Computed values

MgNaAgSnS4 (space group I-4) | PET-OMat-S (machine-learned potential) (remark: doubtful: the cell and its end members may not have kept one structure) | enthalpy of mixing ΔH_mix from the I-4 end members MgAg2SnS4 and MgNa2SnS4 11.77 meV/atom